DFT results

Q: What does r²SCAN+U and HSE06 give for Mg2MoO4 (space group P4122) (remark: signs depend on the cell's orientation)?
A: The piezoelectric strain constant d14 is 0.6 pC/N.

Q: What does r²SCAN+rVV10 and r²SCAN give for triclinic In2ZnTeS3 (space group P1) (remark: signs depend on the cell's orientation)?
A: The piezoelectric strain constant d11 is -2.8 pC/N, the piezoelectric strain constant d12 is 1.2 pC/N, the piezoelectric strain constant d13 is 0.9 pC/N, the piezoelectric strain constant d14 is 6.3 pC/N, the piezoelectric strain constant d15 is -0.9 pC/N and the piezoelectric strain constant d16 is -0.5 pC/N.

Q: What does DFT (r2SCAN) give for monoclinic K3VO8C (space group Cm) (remark: signs depend on the cell's orientation)?
A: The piezoelectric strain constant d31 is -0.5 pC/N, the piezoelectric strain constant d32 is -3.0 pC/N, the piezoelectric strain constant d33 is 3.6 pC/N and the piezoelectric strain constant d35 is 3.1 pC/N.

Q: What does r²SCAN+rVV10 and r²SCAN give for monoclinic Mg3TeSe2 (space group Cc) (remark: signs depend on the cell's orientation)?
A: The piezoelectric strain constant d11 is 3.7 pC/N, the piezoelectric strain constant d12 is -3.7 pC/N, the piezoelectric strain constant d13 is -0.1 pC/N, the piezoelectric strain constant d15 is 5.2 pC/N, the piezoelectric strain constant d24 is 5.5 pC/N and the piezoelectric strain constant d26 is -7.5 pC/N.

Task: estimate the r²SCAN+rVV10 and r²SCAN result for monoclinic Hg2MgTe3 (space group Cc) (remark: signs depend on the cell's orientation).
Answer: piezoelectric strain constant d11 2.0 pC/N, piezoelectric strain constant d12 -1.8 pC/N, piezoelectric strain constant d13 -0.1 pC/N, piezoelectric strain constant d15 3.9 pC/N, piezoelectric strain constant d24 6.9 pC/N and piezoelectric strain constant d26 -2.0 pC/N

Task: estimate the r²SCAN+rVV10 and PBEsol+U result for tetragonal MnMgTe2 (space group P-4m2) (remark: signs depend on the cell's orientation).
Answer: piezoelectric strain constant d15 -6.5 pC/N and piezoelectric strain constant d31 -2.3 pC/N

Q: What does r²SCAN+U and HSE06 give for orthorhombic PbNiSe2O6 (space group Cmc2_1) (remark: signs depend on the cell's orientation)?
A: The piezoelectric strain constant d15 is 85.2 pC/N, the piezoelectric strain constant d24 is 44.5 pC/N, the piezoelectric strain constant d31 is 0.2 pC/N, the piezoelectric strain constant d32 is 1.7 pC/N and the piezoelectric strain constant d33 is 0.8 pC/N.

Q: What does r²SCAN+U give for rhombohedral Al3CoO6 (space group R3) (remark: signs depend on the cell's orientation)?
A: The piezoelectric strain constant d11 is -0.2 pC/N, the piezoelectric strain constant d14 is 0.1 pC/N, the piezoelectric strain constant d15 is 1.3 pC/N, the piezoelectric strain constant d22 is 0.4 pC/N, the piezoelectric strain constant d31 is 0.5 pC/N and the piezoelectric strain constant d33 is -0.4 pC/N.

Q: What does r²SCAN+rVV10 and r²SCAN give for triclinic C5H8LiNO4 (space group P1) (remark: signs depend on the cell's orientation)?
A: The piezoelectric strain constant d11 is -0.8 pC/N, the piezoelectric strain constant d12 is 0.1 pC/N, the piezoelectric strain constant d13 is 2.8 pC/N, the piezoelectric strain constant d14 is 0.3 pC/N, the piezoelectric strain constant d15 is 7.7 pC/N and the piezoelectric strain constant d16 is -4.1 pC/N.

Task: estimate the DFT (r2SCAN) result for rhombohedral Nb3LaSr3O12 (space group R3) (remark: signs depend on the cell's orientation).
Answer: piezoelectric strain constant d11 -4.0 pC/N, piezoelectric strain constant d14 5.4 pC/N, piezoelectric strain constant d15 14.8 pC/N, piezoelectric strain constant d22 4.0 pC/N, piezoelectric strain constant d31 0.0 pC/N and piezoelectric strain constant d33 2.1 pC/N

Task: estimate the DFT (r2SCAN) result for orthorhombic Al10Ge2O19 (space group Cmc2_1) (remark: signs depend on the cell's orientation).
Answer: piezoelectric strain constant d15 0.4 pC/N, piezoelectric strain constant d24 -0.6 pC/N, piezoelectric strain constant d31 -1.2 pC/N, piezoelectric strain constant d32 1.0 pC/N and piezoelectric strain constant d33 1.2 pC/N

Q: What does DFT (r2SCAN) give for Ga4As3P (space group P-43m) (remark: signs depend on the cell's orientation)?
A: The piezoelectric strain constant d14 is 3.5 pC/N.

Task: estimate the DFT (r2SCAN) result for CuAu-ordered AlGaAs2 (remark: signs depend on the cell's orientation).
Answer: piezoelectric strain constant d15 2.6 pC/N and piezoelectric strain constant d31 1.2 pC/N

Task: estimate the DFT (r2SCAN) result for tetragonal TiMgCu2Se4 (space group I-42m) (remark: signs depend on the cell's orientation).
Answer: piezoelectric strain constant d14 0.2 pC/N and piezoelectric strain constant d36 -6.9 pC/N

Task: estimate the DFT (r2SCAN) result for hexagonal InYO3 (space group P6_3cm) (remark: signs depend on the cell's orientation).
Answer: piezoelectric strain constant d15 0.1 pC/N, piezoelectric strain constant d31 -0.1 pC/N and piezoelectric strain constant d33 0.0 pC/N

Task: estimate the DFT (r2SCAN) result for tetragonal Mo2BiAgO8 (space group I-4) (remark: signs depend on the cell's orientation).
Answer: piezoelectric strain constant d14 -17.5 pC/N, piezoelectric strain constant d15 -2.2 pC/N, piezoelectric strain constant d31 35.8 pC/N and piezoelectric strain constant d36 -19.3 pC/N

Task: estimate the DFT (r2SCAN) result for orthorhombic WNa5O4N (space group Cmc2_1) (remark: signs depend on the cell's orientation).
Answer: piezoelectric strain constant d15 3.8 pC/N, piezoelectric strain constant d24 -2.8 pC/N, piezoelectric strain constant d31 2.1 pC/N, piezoelectric strain constant d32 0.4 pC/N and piezoelectric strain constant d33 -2.7 pC/N

Q: What does r²SCAN+U and HSE06 give for PdVO4 (space group I41md) (remark: signs depend on the cell's orientation)?
A: The piezoelectric strain constant d15 is 1.0 pC/N, the piezoelectric strain constant d31 is -1.5 pC/N and the piezoelectric strain constant d33 is 2.2 pC/N.

Q: What does DFT (r2SCAN) give for monoclinic BeZnS2 (space group Cm) (remark: signs depend on the cell's orientation)?
A: The piezoelectric strain constant d11 is 0.1 pC/N, the piezoelectric strain constant d12 is 0.1 pC/N, the piezoelectric strain constant d13 is 0.0 pC/N, the piezoelectric strain constant d15 is 0.0 pC/N, the piezoelectric strain constant d24 is 0.6 pC/N and the piezoelectric strain constant d26 is 0.8 pC/N.

Q: What does r²SCAN+rVV10 and r²SCAN give for Ag2ScGaSe4 (space group I-4) (remark: signs depend on the cell's orientation)?
A: The piezoelectric strain constant d14 is 15.9 pC/N, the piezoelectric strain constant d15 is -3.6 pC/N, the piezoelectric strain constant d31 is -3.9 pC/N and the piezoelectric strain constant d36 is 1.1 pC/N.

Task: estimate the r²SCAN+rVV10 and r²SCAN result for tetragonal Al2SbP (space group I-42d) (remark: signs depend on the cell's orientation).
Answer: piezoelectric strain constant d14 0.8 pC/N and piezoelectric strain constant d36 0.9 pC/N

Q: What does DFT (r2SCAN) give for half-Heusler SnCoNb (remark: signs depend on the cell's orientation)?
A: The piezoelectric strain constant d14 is -21.6 pC/N.

Q: What does DFT (r2SCAN) give for Cu2ZnSiTe2Se2 (space group C2) (remark: signs depend on the cell's orientation)?
A: The piezoelectric strain constant d34 is 1.2 pC/N and the piezoelectric strain constant d36 is 0.8 pC/N.

Task: estimate the r²SCAN+rVV10 and r²SCAN result for BaAg2GeSe2S2 (space group C2) (remark: signs depend on the cell's orientation).
Answer: piezoelectric strain constant d34 1.2 pC/N and piezoelectric strain constant d36 12.8 pC/N

Task: estimate the r²SCAN and HSE06 result for SrCoOSe (space group P63mc) (remark: signs depend on the cell's orientation).
Answer: piezoelectric strain constant d15 5.7 pC/N, piezoelectric strain constant d31 1.3 pC/N and piezoelectric strain constant d33 0.0 pC/N

Q: What does r²SCAN and HSE06 give for monoclinic CuP3O9 (space group Cc) (remark: signs depend on the cell's orientation)?
A: The piezoelectric strain constant d11 is 1.3 pC/N, the piezoelectric strain constant d12 is -0.9 pC/N, the piezoelectric strain constant d13 is 0.5 pC/N, the piezoelectric strain constant d15 is 0.0 pC/N, the piezoelectric strain constant d24 is -1.6 pC/N and the piezoelectric strain constant d26 is 0.9 pC/N.

Task: estimate the r²SCAN+rVV10 and r²SCAN result for monoclinic HgCu2SiTe3S (space group Cm) (remark: signs depend on the cell's orientation).
Answer: piezoelectric strain constant d11 5.8 pC/N, piezoelectric strain constant d12 1.6 pC/N, piezoelectric strain constant d13 -3.2 pC/N, piezoelectric strain constant d15 -11.6 pC/N, piezoelectric strain constant d24 5.8 pC/N and piezoelectric strain constant d26 2.7 pC/N

Task: estimate the r²SCAN+U and HSE06 result for Mg3Fe3(PO4)4 (space group P1) (remark: signs depend on the cell's orientation).
Answer: piezoelectric strain constant d21 0.0 pC/N, piezoelectric strain constant d22 0.0 pC/N, piezoelectric strain constant d23 0.0 pC/N, piezoelectric strain constant d24 1.4 pC/N, piezoelectric strain constant d25 0.4 pC/N and piezoelectric strain constant d26 -0.6 pC/N

Q: What does DFT (r2SCAN) give for AgBi4F13 (space group I-4) (remark: signs depend on the cell's orientation)?
A: The piezoelectric strain constant d14 is 21.5 pC/N, the piezoelectric strain constant d15 is 21.1 pC/N, the piezoelectric strain constant d31 is 3.6 pC/N and the piezoelectric strain constant d36 is 14.4 pC/N.

Q: What does DFT (r2SCAN) give for monoclinic HfSrSi2O7 (space group C2) (remark: signs depend on the cell's orientation)?
A: The piezoelectric strain constant d34 is -7.4 pC/N and the piezoelectric strain constant d36 is -0.9 pC/N.

Q: What does r²SCAN+rVV10 and r²SCAN give for GaSe2 (space group P1) (remark: signs depend on the cell's orientation)?
A: The piezoelectric strain constant d11 is -0.2 pC/N, the piezoelectric strain constant d12 is 6.4 pC/N, the piezoelectric strain constant d13 is -1.7 pC/N, the piezoelectric strain constant d14 is 5.7 pC/N, the piezoelectric strain constant d15 is 1.1 pC/N and the piezoelectric strain constant d16 is 13.7 pC/N.

Q: What does r²SCAN+rVV10 and r²SCAN give for W3MoSe2S6 (space group P-6m2) (remark: signs depend on the cell's orientation)?
A: The piezoelectric strain constant d22 is -0.2 pC/N.